Relaxed structures from a DFT study of one Sr atom on free-standing pristine monolayer 1T-SnS2

They can include metastable forms and reference structures, such as a clean host or a free molecule. Learned potentials proposed many of the starting structures, and made any amorphous part.

A slab (32 S and 16 Sn atoms), relaxed in r2SCAN+rVV10:
48
Lattice="14.6204 0 0 -7.3102 12.6617 0 0 0 17" pbc="T T F"
Sn -6.398 11.08 6.361
S 8.222 8.751 7.499
S -4.382 12.244 7.5
S 6.206 12.244 7.499
S -2.724 8.959 7.65
S 4.547 8.958 7.65
S 8.222 2.639 7.69
S 0.912 2.662 7.651
S 4.569 2.662 7.693
S 11.875 2.662 7.693
S -0.91 5.808 7.709
S 2.734 5.807 7.709
S 6.376 5.79 7.692
S 10.068 5.791 7.692
S 0.912 8.963 7.709
S -0.895 12.126 7.692
S 2.719 12.126 7.692
Sn -0.889 1.559 9.101
Sn 2.712 1.559 9.102
Sn 6.391 1.582 9.149
Sn 10.053 1.582 9.15
Sn 8.222 4.753 9.149
Sn 6.402 7.95 9.101
Sn -4.579 7.951 9.1
Sn -2.779 11.069 9.101
Sn 4.603 11.069 9.101
Sn 4.572 4.746 9.165
Sn 11.872 4.746 9.165
Sn 0.912 4.751 9.17
Sn -0.915 7.914 9.169
Sn 2.738 7.914 9.169
Sn 0.912 11.086 9.164
S 0.912 0.543 10.565
S 4.542 0.514 10.566
S 8.222 0.536 10.624
S 11.902 0.514 10.566
S -0.904 3.669 10.616
S 2.727 3.669 10.617
S 6.401 3.69 10.624
S 10.043 3.69 10.624
S -2.759 6.883 10.616
S 0.912 6.86 10.639
S 4.582 6.882 10.616
S 8.222 6.888 10.565
S -4.558 10.017 10.564
S -0.944 10.027 10.615
S 2.767 10.027 10.615
S 6.382 10.017 10.564
